First-principles data

| Crystal | Case | Method | Remark | Result |
|---|---|---|---|---|
| fluorine-on-oxygen substitutional defect in amorphous indium-gallium-zinc oxide (In:Ga:Zn molar ratio of 4:1:1) | site: O, original bonds: O–In 2.08 Å, O–In 2.12 Å, O–In 2.13 Å | HISS | a learned potential made the glass; not checked against measurements; one site in one model; the ion has left its site, so it's more like an interstitial near a neutral vacancy; includes a lasting rearrangement of the glass | (+/-) CTL below the CBM -0.66 eV |
| O_i in amorphous InGaZnO₄ generated with a cooling rate of 3 K/ps | peroxide site, bond lengths at q = 0: O(1)–Ga 1.92 Å, O(1)–In 2.22 Å, O(2)–Ga 1.94 Å, O(2)–In 2.14 Å | HSE06 (relaxed in HSE06) | a learned potential made the glass; not checked against measurements, and a related check on crystals missed; one site in one model | (0/-) CTL below the CBM 0.35 eV; (-/2-) CTL below the CBM 0.95 eV; (0/2-) CTL above the VBM 1.99 eV; (0/-) CTL above the VBM 2.29 eV; (-/2-) CTL above the VBM 1.69 eV |
| N on O's site in amorphous In-Ga-Zn oxide (In:Ga:Zn = 3:2:1) | at an O site originally bonded to Ga at 1.86 Å, Ga at 1.95 Å, In at 2.15 Å | DD-PBE0 | a learned potential made the glass; not checked against measurements, and a related check on crystals missed; a single hole may be bound too weakly; one site in one model | (+/0) CTL below the CBM 1.12 eV; (0/-) CTL below the CBM 0.87 eV; (+/0) CTL above the VBM 2.28 eV; (0/-) CTL above the VBM 2.52 eV |
| interstitial H in amorphous In-Zn oxide (In:Zn = 1:2) | mean over sites | HSE06 (relaxed in HSE06) | a learned potential made the glass; not checked against measurements; the RPA puts such levels lower in energy; some of its traps are shallow in r2SCAN, and may ionise in a larger cell | (+/-) CTL below the CBM -0.91 eV; energy separation EC − ET for the +1/-1 transition, each charge state having made any downhill hop -0.91 eV; depth of the (+1/-1) level below the conduction band edge with only the hydride included in charge state -1 -1.09 eV |
| nitrogen-on-oxygen substitutional defect in amorphous indium-gallium-zinc oxide (In:Ga:Zn molar ratio of 2:3:1) | local environment of the original O: Ga–O 1.88 and 2.02 Å, Zn–O 2.12 Å, In–O 2.22 Å | HISS | a learned potential made the glass; not checked against measurements, and a related check on crystals missed; one site in one model | (+/-) CTL below the CBM 1.76 eV; (+/-) CTL above the VBM 1.89 eV |
| F on O's site in amorphous In-Ga oxide (In:Ga = 3:1) | at an O site originally bonded to Ga at 1.95 Å, In at 2.14 Å, In at 2.26 Å, In at 2.45 Å | r2SCAN meta-GGA | a learned potential made the glass; not checked against measurements; one site in one model; in a larger cell the conduction band may take its electrons; includes a lasting rearrangement of the glass | (+/-) CTL below the CBM -1.83 eV |
| interstitial H in amorphous In-Zn oxide (In:Zn = 1:1) | 162-atom sample no. 6 | HSE06 hybrid DFT | a learned potential made the glass; not checked against measurements; the RPA puts such levels lower in energy | Ec − E(+1/-1) between the ground-state sites of the two charge states (q = -1: hydride only) -0.88 eV |
| amorphous gallium zinc oxide (Ga:Zn = 1:1 in atomic ratio) with interstitial oxygen | at a site where it rests at charge 0 as a peroxide ion, with O bonded to Ga at 1.94 Å, Zn at 2.05 Å, Zn at 2.06 Å, and O bonded to Zn at 1.95 Å, Zn at 2.33 Å, Zn at 2.41 Å | DD-PBE0 | a learned potential made the glass; not checked against measurements, and a related check on crystals missed; a single hole may be bound too weakly; one site in one model | (0/-) CTL below the CBM 1.60 eV; (-/2-) CTL below the CBM 2.11 eV; (0/-) CTL above the VBM 2.22 eV; (-/2-) CTL above the VBM 1.71 eV |
| amorphous indium gallium oxide (In:Ga = 2:1 in atomic ratio) with interstitial oxygen | site that forms a peroxide in charge state 0, with O–In bond lengths of 2.14 and 2.15 Å for one O and 2.27, 2.28 and 2.63 Å for the other | r2SCAN meta-GGA | a learned potential made the glass; not checked against measurements, and a related check on crystals missed; the RPA puts such levels lower in energy; one site in one model; includes a lasting rearrangement of the glass | (0/2-) CTL below the CBM 0.42 eV |
| a-In-Ga-Zn-O (In:Ga:Zn = 1:3:2) containing an H_i defect | sample average | HSE06 hybrid DFT | a learned potential made the glass; not checked against measurements; the RPA puts such levels lower in energy; some of its traps are shallow in r2SCAN, and may ionise in a larger cell | depth of the thermodynamic transition level ε(+1/-1) below the CBM, using the most stable site for each charge -0.33 eV |
| copper adatom on free-standing monolayer hexagonal BN | - | rev-vdW-DF2 | the conduction band edge is a weakly bound state; such values missed their lab check | (+/0) CTL below the CBM 3.96 eV; (0/-) CTL below the CBM 0.88 eV |
| Cl on O's site in amorphous In-Ga-Zn oxide (In:Ga:Zn = 2:2:1) | mean over sites | DD-PBE0 | a learned potential made the glass; not checked against measurements; some of its traps are shallow in r2SCAN, and may ionise in a larger cell | (+/-) CTL below the CBM -0.21 eV |
| nitrogen-on-oxygen substitutional defect in amorphous indium-gallium-zinc oxide (In:Ga:Zn molar ratio of 2:1:3) | O site originally coordinated by Zn (1.89 Å) and two In (2.05 and 2.12 Å) | HSE06 (relaxed in HSE06) | a learned potential made the glass; not checked against measurements, and a related check on crystals missed; one site in one model | (+/0) CTL below the CBM 0.43 eV; (0/-) CTL below the CBM -0.01 eV; (+/-) CTL above the VBM 1.86 eV; (+/0) CTL above the VBM 1.64 eV; (0/-) CTL above the VBM 2.08 eV |
| nitrogen-on-oxygen substitutional defect in amorphous indium-gallium-zinc oxide (In:Ga:Zn molar ratio of 5:1:3) | O site originally coordinated by two Zn at 1.91 and 1.98 Å and two In at 2.16 and 2.23 Å | HSE06 hybrid DFT | a learned potential made the glass; not checked against measurements, and a related check on crystals missed; the RPA puts such levels lower in energy; one site in one model | (+/-) CTL below the CBM 0.83 eV |
| fluorine-on-oxygen substitutional defect in amorphous indium-gallium-zinc oxide (In:Ga:Zn molar ratio of 1:2:1) | O site, d(O–Zn) = 1.93, 1.94, 2.01 Å and d(O–Ga) = 2.02 Å in the defect-free cell | r2SCAN meta-GGA | a learned potential made the glass; not checked against measurements; one site in one model; in a larger cell the conduction band may take its electrons | (+/-) CTL below the CBM -0.88 eV |
| a-In-Ga-Zn-O (In:Ga:Zn = 2:1:2) containing an H_i defect | number of atoms: 161, sample index: 5 | HSE06 (relaxed in HSE06) | a learned potential made the glass; not checked against measurements; the RPA puts such levels lower in energy | Ec − E(+1/-1) between the ground-state sites of the two charge states (q = -1: hydride only) -0.93 eV; depth of the thermodynamic transition level ε(+1/-1) below the CBM, using the most stable site for each charge -0.77 eV |
| amorphous indium zinc oxide (In:Zn = 1:3 in atomic ratio) with interstitial hydrogen | number of atoms: 153, sample index: 2 | HISS | a learned potential made the glass; not checked against measurements | Ec − E(+1/-1) between the ground-state sites of the two charge states (q = -1: hydride only) -0.84 eV; depth of the thermodynamic transition level ε(+1/-1) below the CBM, using the most stable site for each charge -0.60 eV |
| amorphous gallium zinc oxide (Ga:Zn = 1:2 in atomic ratio) with interstitial oxygen | at a site where it rests at charge 0 as a peroxide ion, with O bonded to Zn at 1.97 Å, Ga at 2.21 Å, Zn at 2.24 Å, and O bonded to Zn at 1.93 Å, Zn at 2.00 Å | HSE06 (relaxed in HSE06) | a learned potential made the glass; not checked against measurements, and a related check on crystals missed; one site in one model; includes a lasting rearrangement of the glass | (-/2-) CTL below the CBM 1.49 eV; (0/2-) CTL above the VBM 1.63 eV; (-/2-) CTL above the VBM 1.29 eV |
| amorphous gallium zinc oxide (5:1 Ga:Zn) with one O replaced by N | O site originally coordinated by two Ga at 1.81 and 1.84 Å and one Zn at 2.08 Å | HISS | a learned potential made the glass; not checked against measurements, and a related check on crystals missed; a single hole may be bound too weakly; one site in one model | (+/0) CTL below the CBM 2.39 eV; (0/-) CTL below the CBM 1.79 eV; (+/0) CTL above the VBM 1.94 eV; (0/-) CTL above the VBM 2.54 eV |
| self-trapped holes (a peroxide at charge +2) in amorphous In-Ga-Zn oxide (In:Ga:Zn = 3:1:1) | on atoms within a few Å of an O site at the top of the valence band, originally bonded to Zn at 1.87 Å, Ga at 1.92 Å, In at 2.03 Å | HSE06 (relaxed in HSE06) | a learned potential made the glass; not checked against measurements, and a related check on crystals missed; one site in one model | (2+/0) CTL below the CBM 1.09 eV; (2+/+) CTL below the CBM 0.98 eV; (+/0) CTL below the CBM 1.20 eV; (2+/0) CTL above the VBM 0.97 eV; (2+/+) CTL above the VBM 1.09 eV; (+/0) CTL above the VBM 0.86 eV |
| F on O's site in amorphous Ga-Zn oxide (Ga:Zn = 2:1) | at an O site originally bonded to Ga at 1.80 Å, Ga at 1.84 Å, Zn at 2.13 Å | HISS | a learned potential made the glass; not checked against measurements; one site in one model; the ion has left its site, so it's more like an interstitial near a neutral vacancy | (+/-) CTL below the CBM 0.16 eV |
| a-In-Ga-Zn-O (In:Ga:Zn = 10:1:1) containing an H_i defect | number of atoms: 177, sample index: 6 | HSE06 (relaxed in HSE06) | a learned potential made the glass; not checked against measurements; the RPA puts such levels lower in energy | Ec − E(+1/-1) between the ground-state sites of the two charge states (q = -1: hydride only) -1.12 eV; depth of the thermodynamic transition level ε(+1/-1) below the CBM, using the most stable site for each charge -1.12 eV |
| N on O's site in amorphous In-Ga-Zn oxide (In:Ga:Zn = 5:1:6) | at an O site originally bonded to Zn at 1.90 Å, Zn at 1.93 Å, In at 2.09 Å | r2SCAN meta-GGA | a learned potential made the glass; not checked against measurements, and a related check on crystals missed; the RPA puts such levels lower in energy; one site in one model | (+/-) CTL below the CBM 0.48 eV |
| amorphous indium zinc oxide (In:Zn = 5:1 in atomic ratio) with interstitial hydrogen | number of atoms: 174, sample index: 7 | HSE06 hybrid DFT | a learned potential made the glass; not checked against measurements; the RPA puts such levels lower in energy | Ec − E(+1/-1) between the ground-state sites of the two charge states (q = -1: hydride only) -1.29 eV; depth of the thermodynamic transition level ε(+1/-1) below the CBM, using the most stable site for each charge -1.09 eV |
| amorphous indium gallium oxide (1:1 In:Ga) with one O replaced by Cl | site: O, original bonds: O–Ga 1.85 Å, O–Ga 1.88 Å, O–Ga 2.04 Å | r2SCAN meta-GGA | a learned potential made the glass; not checked against measurements; one site in one model; the ion has left its site, so it's more like an interstitial near a neutral vacancy; includes a lasting rearrangement of the glass | (+/-) CTL below the CBM -1.06 eV |
| amorphous indium zinc oxide (In:Zn = 1:5 in atomic ratio) with interstitial oxygen | at a site where it rests at charge 0 as a peroxide ion, with O bonded to In at 2.19 Å, Zn at 2.32 Å, and O bonded to Zn at 1.99 Å, Zn at 2.02 Å, In at 2.34 Å | HSE06 (relaxed in HSE06) | a learned potential made the glass; not checked against measurements, and a related check on crystals missed; one site in one model | (-/2-) CTL below the CBM 1.08 eV; (-/2-) CTL above the VBM 0.98 eV |
| chlorine-on-oxygen substitutional defect in amorphous indium-gallium-zinc oxide (In:Ga:Zn molar ratio of 2:1:1) | oxygen site, nearest neighbors in the defect-free cell: Ga 1.87 Å, Zn 2.00 Å, In 2.06 Å, Zn 2.09 Å | HSE06 (relaxed in HSE06) | a learned potential made the glass; not checked against measurements; one site in one model; may include the glass's own relaxation | (+/-) CTL below the CBM -0.58 eV |
| a-In-Ga-Zn-O (In:Ga:Zn = 4:2:3) containing an O_i defect | site that at defect charge 0 hosts a peroxo group, with two O–In bonds of 2.11 and 2.29 Å from one O and two of 2.17 and 2.21 Å from the other | r2SCAN meta-GGA | a learned potential made the glass; not checked against measurements, and a related check on crystals missed; the RPA puts such levels lower in energy; one site in one model | (0/2-) CTL below the CBM 0.37 eV |
| amorphous indium gallium oxide (1:2 In:Ga) with one O replaced by F | O site originally coordinated by Ga (1.82 Å) and two In (2.10 and 2.21 Å) | DD-PBE0 | a learned potential made the glass; not checked against measurements; one site in one model; includes a lasting rearrangement of the glass | (+/-) CTL below the CBM -0.04 eV |
| interstitial O in amorphous In-Ga-Zn oxide (In:Ga:Zn = 1:4:1) | at a site where it rests at charge 0 as a peroxide ion, with O bonded to Ga at 1.90 Å, Zn at 2.00 Å, and O bonded to Ga at 2.00 Å, Ga at 2.18 Å | HSE06 hybrid DFT | a learned potential made the glass; not checked against measurements, and a related check on crystals missed; the RPA puts such levels lower in energy; one site in one model | (0/2-) CTL below the CBM 1.74 eV |
| amorphous gallium zinc oxide (Ga:Zn = 1:5 in atomic ratio) with interstitial oxygen | site that at defect charge 0 hosts a peroxo group, with two O–Zn bonds of 2.03 and 2.04 Å from one O and two of 1.90 and 2.16 Å from the other | r2SCAN meta-GGA | a learned potential made the glass; not checked against measurements, and a related check on crystals missed; the RPA puts such levels lower in energy; one site in one model | (0/2-) CTL below the CBM 1.15 eV |
| interstitial O in non-crystalline Ga₂O₃ | site that at defect charge 0 hosts a peroxo group, with two O–Ga bonds of 1.92 and 2.08 Å from one O and two of 1.89 and 2.10 Å from the other | HISS | a learned potential made the glass; not checked against measurements, and a related check on crystals missed; one site in one model; includes a lasting rearrangement of the glass | (0/2-) CTL below the CBM 2.10 eV; (0/2-) CTL above the VBM 2.63 eV |